First-principles data

Q: What does r²SCAN give for an O atom (bonded to 3 In and 1 Zn; 2.78 Å from the defect) at an O vacancy holding one H (charge +1; as H on metal; the missing O was bonded to 4 In and 1 Zn; nearest metals Zn at 1.9 Å, In at 2.4 Å, In at 2.6 Å, In at 2.8 Å and In at 2.8 Å) in amorphous indium-zinc oxide (5:1 In:Zn) (remark: not checked against measurements; a learned potential made the glass; without the cell's charged background, about 0.2 eV higher per unit of positive charge; with the core hole its sign may differ)?
A: The initial-state O 1s binding-energy shift (relative to its element's mean in the defect-free film) is 0.32 eV and the initial-state O 1s binding-energy shift (relative to the same atom without the defect) is 0.42 eV.

Q: What does optB86b-vdW on r2SCAN geometries give for a manganese dopant on a copper site in Al2 Cu1 (I4/mcm, #140) (remark: not checked against measurements)?
A: The solution energy (against bulk Mn and bulk Cu) is 0.33 eV.

Task: estimate the r2SCAN+rVV10 result for ZrO$_{2}$ (polar orthorhombic, No. 29) doped with La and Nb on 3.12% and 3.12% of the cation sites respectively (stress-free, one quasi-random Zr30LaNbO64 cell, uniform polarization reversal with the polar and spacer layers swapping roles) (remark: not checked against measurements).
Answer: energy of the reversed state relative to the start, with the dopants left in place 0.4 meV per formula unit and spontaneous polarization (half the charge switched along c) 52.6 μC/cm²

Task: estimate the harmonic transition-state theory on rev-vdW-DF2 result for the reaction Hf(NH)Br* → HfNBr* + H* on Hf/N-terminated HfN(100) (remark: this method missed its lab check on barriers; the program warned about an electronic state; the barrier may be too low, as DFT didn't follow the whole path).
Answer: log10 of the forward rate constant in s⁻¹ (200 °C) 2.0, log10 of the forward rate constant in s⁻¹ (300 °C) 3.9, log10 of the forward rate constant in s⁻¹ (400 °C) 5.2 and log10 of the backward rate constant in s⁻¹ (300 °C, per site at unit coverages) 7.3

Q: What does r2SCAN+rVV10 give for the perovskite polymorph of AgNbO$_{3}$ (stress-free, space group P21/c) (remark: not checked against measurements)?
A: The share of Ag in the valence band edge is 0.63, the share of O in the valence band edge is 0.36, the share of Nb in the conduction band edge is 0.91 and the share of O in the conduction band edge is 0.09.

Q: What does HSE06 (relaxed in HSE06) give for N on O's site in amorphous In-Ga-Zn oxide (In:Ga:Zn = 1:2:1) (remark: a learned potential made the glass; not checked against measurements, and a related check on crystals missed)?
A: The standard deviation over sites of the effective correlation energy U is 0.81 eV.

Task: estimate the r2SCAN+rVV10 result for a C atom (bonded to 2 F and C) of intact adsorbed hexafluorobutadiene on clean C54-TiSi$_{2}$(001) (coverage 0.64 per nm²) (remark: the thin slab distorts; the surface is metastable, as it has a lower form; at best metastable, as a reacted form is lower).
Answer: shortest bond length C-F 1.30 Å, longest bond length C-F 1.33 Å, bond length C-C 1.34 Å and height above the adsorbate-free surface's top heavy atom 3.3 Å

Q: What does LAK on r2SCAN geometries give for an O atom (bonded to 1 In, 1 Ga and 2 Zn at 1.94 to 2.15 Å) in amorphous InGaZnO4 (cooled at 3 K/ps) (defect-free, quenched sample 3) (remark: such values missed their lab check; a learned potential made the glass)?
A: The quadrupole coupling C_Q of ¹⁷O is 2.73 MHz.

Task: estimate the r2SCAN on HSE06 geometries result for a fluorine dopant on an oxygen site in rutile TiO$_{2}$ (charge 0, spin 1/2, about Cs symmetry, nucleus: F with 3 Ti at 2.08 to 2.14 Å, part of the defect, 2.08 Å from the atom with the most spin).
Answer: net spin on the atom (in its Voronoi cell) 0.013 electrons

Q: What does r²SCAN give for an O atom (bonded to 1 In and 3 Zn; 2.69 Å from the defect) at an O vacancy holding two H (charge +2; as one H on metal and a hydroxyl; the missing O was bonded to 1 In and 3 Zn; nearest metals In at 2.0 Å, Zn at 2.1 Å, Zn at 2.3 Å, Zn at 2.8 Å and Zn at 3.1 Å) in amorphous mixed oxide of indium, gallium and zinc in the atomic proportions 3:1:1 (remark: such values missed their lab check; a learned potential made the glass)?
A: The quadrupole coupling C_Q of ¹⁷O is 1.91 MHz and the field-gradient asymmetry η is 0.53.

Q: What does r²SCAN give for grain boundary diffusion of Ag along the Σ7 (321)[$\bar{1}$11] symmetric tilt boundary in fcc Au (remark: this method missed its lab check)?
A: The activation energy including any defect formation (along [-111]) is 0.74 eV and the activation energy including any defect formation (along [1-45]) is 0.81 eV.

Task: estimate the TASK result for hexagonal Pd$_{2}$Si (remark: not checked against measurements).
Answer: Fermi surface area summed over both spins 16.5 Å⁻², mean Fermi velocity 8.34 ×10⁵ m/s and density of states at the Fermi level 0.179 states/(eV atom)

Task: estimate the RPBE//r2SCAN+rVV10 result for the reaction HCl(g) → HCl(surface, split or whole) on β-Si$_{3}$N$_{4}$(10$\bar{1}$0) with 1.5 HCl/nm² adsorbed on the bare surface (1.32 nm² cell) (remark: not checked against measurements; a rebuilt layer, which a real surface needn't reach).
Answer: mean reaction energy (from zero up to this coverage) -3.73 eV and mean reaction energy (from 0.8 per nm² up to this coverage) -3.82 eV

Task: estimate the scalar-relativistic CCSD(T) result for an isolated pair of neutral Kr and La atoms (lowest electronic state found, spin-unrestricted) (remark: unlike r2SCAN's).
Answer: net number of unpaired spins (1.2 Å apart) 1, net number of unpaired spins (1.6 Å apart) 1, net number of unpaired spins (3 Å apart) 1, net number of unpaired spins (3.25 Å apart) 1 and net number of unpaired spins (3.5 Å apart) 1

Task: estimate the a collision-limit estimate on CCSD(T)//PBE0-D3(BJ) result for the gas-phase reaction ScCp2(OSiMe3) → ScCp2 + OSiMe3 (remark: not checked against measurements).
Answer: log10 of an upper bound on the high-pressure rate constant in s⁻¹ (200 °C) -39.7, log10 of an upper bound on the high-pressure rate constant in s⁻¹ (300 °C) -29.3 and log10 of an upper bound on the high-pressure rate constant in s⁻¹ (400 °C) -21.9

Task: estimate the B2GP-PLYP-D3(BJ)//ωB97X-D3(BJ) result for gaseous MoO(NH2) (name: amidooxomolybdenum) (remark: not checked against measurements).
Answer: vertical ionization energy 7.58 eV and adiabatic ionization energy 7.52 eV